{"formula": "BaSr2Cu2", "sg": "P4/mbm", "xc": "r2SCAN meta-GGA", "plasma frequency [eV]": 2.08, "square root of the mean-square Fermi velocity [×10⁵ m/s]": 3.25, "ρλ [×10⁻¹⁶ Ω m²]": 40.6, "smallest principal plasma frequency [eV]": 1.88, "max. plasma freq. [eV]": 2.44, "electrical resistivity times electron mean free path (ρ·λ) for transport along the best axis [×10⁻¹⁶ Ω m²]": 30.0}
{"formula": "monoclinic Zn₄GaAl₅", "sg": "No. 12", "xc": "r2SCAN meta-GGA", "plasma frequency [eV]": 10.58, "square root of the mean-square Fermi velocity [×10⁵ m/s]": 13.5, "ρλ [×10⁻¹⁶ Ω m²]": 6.32, "smallest principal plasma frequency [eV]": 9.25, "max. plasma freq. [eV]": 11.35, "electrical resistivity times electron mean free path (ρ·λ) for transport along the best axis [×10⁻¹⁶ Ω m²]": 5.63}